First-principles data

1. Sc6Pd5 (Cmmm): r²SCAN unscreened free-carrier plasma energy ħω_p 4.18 eV, lowest unscreened intraband plasma energy over electric-field directions 3.81 eV, lowest-energy plasmon 10.95 eV, plasmonic quality factor −ε_1/ε_2 at 633 nm 0.75, absorptance averaged over the solar spectrum in the opaque limit 39 %, T_lum (film thickness 10 nm) 52 %
2. hexagonal intermetallic Mg₃Ir₃CuGa₂ (P6̄2m): r²SCAN unscreened free-carrier plasma energy ħω_p 5.08 eV, lowest unscreened intraband plasma energy over electric-field directions 4.73 eV, lowest-energy plasmon 14.71 eV, plasmonic quality factor −ε_1/ε_2 at 633 nm 0.30, absorptance averaged over the solar spectrum in the opaque limit 42 %, T_lum (film thickness 10 nm) 36 %
3. cubic intermetallic Pt₂AuBi₄ (Fd3̄m): r2SCAN+rVV10 unscreened free-carrier plasma energy ħω_p 3.43 eV, lowest-energy plasmon 10.59 eV, absorptance averaged over the solar spectrum in the opaque limit 42 %, T_lum (film thickness 10 nm) 16 %, mean ε2 over 800–2500 nm (interband only, no Drude term) 33
4. tetragonal Gd₂OsIrP₂O₂ (P4̄m2): r²SCAN unscreened free-carrier plasma energy ħω_p 2.97 eV, lowest unscreened intraband plasma energy over electric-field directions 0.55 eV, lowest-energy plasmon 0.91 eV, width of the transparency window above the plasmon 0.16 eV, absorptance averaged over the solar spectrum in the opaque limit 62 %, T_lum (film thickness 10 nm) 29 %
5. Hf4SnC2Sb (P-6m2): r²SCAN unscreened free-carrier plasma energy ħω_p 4.87 eV, lowest unscreened intraband plasma energy over electric-field directions 2.81 eV, lowest-energy plasmon 18.87 eV, plasmonic quality factor −ε_1/ε_2 at 633 nm 0.13, absorptance averaged over the solar spectrum in the opaque limit 43 %, T_lum (film thickness 10 nm) 34 %
6. tetragonal intermetallic V₂MoAl (P4/mmm): r²SCAN unscreened free-carrier plasma energy ħω_p 3.64 eV, lowest unscreened intraband plasma energy over electric-field directions 3.34 eV, lowest-energy plasmon 19.77 eV, absorptance averaged over the solar spectrum in the opaque limit 41 %, T_lum (film thickness 10 nm) 14 %, hyperbolic bandwidth 0.00 eV
7. hexagonal intermetallic ScCu₃Al₂ (P6₃/mmc): r²SCAN unscreened free-carrier plasma energy ħω_p 4.73 eV, lowest unscreened intraband plasma energy over electric-field directions 2.65 eV, lowest-energy plasmon 14.90 eV, plasmonic quality factor −ε_1/ε_2 at 633 nm 0.20, absorptance averaged over the solar spectrum in the opaque limit 37 %, T_lum (film thickness 10 nm) 23 %
8. monoclinic strontium aluminum silicide (Sr₂AlSi) (P2₁/m): r²SCAN unscreened free-carrier plasma energy ħω_p 2.06 eV, lowest unscreened intraband plasma energy over electric-field directions 1.34 eV, lowest-energy plasmon 11.43 eV, absorptance averaged over the solar spectrum in the opaque limit 59 %, T_lum (film thickness 10 nm) 36 %, hyperbolic bandwidth 0.04 eV
9. Au2PbP2 (Cmcm): r²SCAN unscreened free-carrier plasma energy ħω_p 5.05 eV, lowest unscreened intraband plasma energy over electric-field directions 4.81 eV, lowest-energy plasmon 12.52 eV, plasmonic quality factor −ε_1/ε_2 at 633 nm 0.04, absorptance averaged over the solar spectrum in the opaque limit 43 %, T_lum (film thickness 10 nm) 33 %
10. La3Ru2Sn7 (Cmmm): r²SCAN unscreened free-carrier plasma energy ħω_p 2.88 eV, lowest unscreened intraband plasma energy over electric-field directions 2.07 eV, lowest-energy plasmon 13.80 eV, absorptance averaged over the solar spectrum in the opaque limit 46 %, T_lum (film thickness 10 nm) 25 %, hyperbolic bandwidth 0.00 eV
11. Sr8Ag (I4/mmm): r²SCAN unscreened free-carrier plasma energy ħω_p 2.14 eV, lowest unscreened intraband plasma energy over electric-field directions 1.99 eV, lowest-energy plasmon 4.05 eV, width of the transparency window above the plasmon 0.00 eV, plasmonic quality factor −ε_1/ε_2 at 633 nm 1.6, absorptance averaged over the solar spectrum in the opaque limit 30 %
12. rhombohedral scandium hafnium tantalum nitride (Sc₃Hf₄TaN₈) (R3̄m): r²SCAN unscreened free-carrier plasma energy ħω_p 6.10 eV, lowest unscreened intraband plasma energy over electric-field directions 5.86 eV, lowest-energy plasmon 2.87 eV, width of the transparency window above the plasmon 0.05 eV, plasmonic quality factor −ε_1/ε_2 at 633 nm 5.5, absorptance averaged over the solar spectrum in the opaque limit 19 %
13. tetragonal intermetallic FeCo₂Ni₉ (P4/mmm): r²SCAN unscreened free-carrier plasma energy ħω_p 6.79 eV, lowest unscreened intraband plasma energy over electric-field directions 6.56 eV, lowest-energy plasmon 11.50 eV, plasmonic quality factor −ε_1/ε_2 at 633 nm 0.47, absorptance averaged over the solar spectrum in the opaque limit 29 %, T_lum (film thickness 10 nm) 17 %
14. orthorhombic intermetallic Ca₆RhAu₅ (Immm): r²SCAN unscreened free-carrier plasma energy ħω_p 5.59 eV, lowest unscreened intraband plasma energy over electric-field directions 5.48 eV, lowest-energy plasmon 10.77 eV, plasmonic quality factor −ε_1/ε_2 at 633 nm 1.0, absorptance averaged over the solar spectrum in the opaque limit 32 %, T_lum (film thickness 10 nm) 47 %
15. BaIn4Sn2 (P42/mnm): r²SCAN unscreened free-carrier plasma energy ħω_p 4.16 eV, lowest unscreened intraband plasma energy over electric-field directions 3.67 eV, lowest-energy plasmon 10.74 eV, plasmonic quality factor −ε_1/ε_2 at 633 nm 0.76, absorptance averaged over the solar spectrum in the opaque limit 25 %, T_lum (film thickness 10 nm) 16 %
16. La2Ni3RhGa4 (P-4m2): r²SCAN unscreened free-carrier plasma energy ħω_p 3.91 eV, lowest unscreened intraband plasma energy over electric-field directions 2.70 eV, lowest-energy plasmon 13.47 eV, plasmonic quality factor −ε_1/ε_2 at 633 nm 0.20, absorptance averaged over the solar spectrum in the opaque limit 38 %, T_lum (film thickness 10 nm) 26 %